First-principles data

Pd4Cu3In (I4/mmm) | r²SCAN | formation energy -0.30 eV/atom
Au₅Sb (C2/m) | r²SCAN | formation energy 0.09 eV/atom
FrNbCl₆ (C2/c) | r2SCAN+rVV10 | formation energy -1.84 eV/atom
MgSnBi2 (I-42d) | r2SCAN+rVV10 | formation energy -0.03 eV/atom
Ti₃CuZn₂ (P4/mmm) | r²SCAN | formation energy -0.20 eV/atom
CaAu7 (Fm-3m) | r²SCAN | formation energy -0.23 eV/atom
ZrSnPo (P4/nmm) | r2SCAN+rVV10 | formation energy -0.64 eV/atom
TlCu₂NbS₄ (Ama2) | r²SCAN | formation energy -0.75 eV/atom
BaFe₂Cl₈ (C2/c) | r2SCAN+U+rVV10 | formation energy -1.53 eV/atom
ordered K₀.₇₅Li₀.₂₅Si (Pnma) | r²SCAN | formation energy -0.17 eV/atom
Na₅Pu₃O₁₂ (P6̄2m) | r2SCAN+U | formation energy -2.38 eV/atom
C₁₈H₁₀Br₂Cl₄N₂ (P2₁/c) | r2SCAN+rVV10 | formation energy -0.01 eV/atom